DFT results

We ran HISS + transition-state theory with a kT/h prefactor on an O-vacancy defect near the SiO2–4H-SiC(11-20) interface (5.0 Å into the amorphous SiO2 from interface 1, total charge 0, reaction: Si-Si + H2 → Si-H + H-Si) (remark: one path at one site in one model; not checked against measurements) and found that its log10(kf/s⁻¹) with zero-point energy correction at 125 °C is -12.3, its log10(kf/s⁻¹) with zero-point energy correction at 400 °C is -1.8, its log10 of the reverse-reaction rate per second with zero-point vibrational energy correction, 125 °C is -28.9 and its log10 of the reverse-reaction rate per second with zero-point vibrational energy correction, 400 °C is -11.6.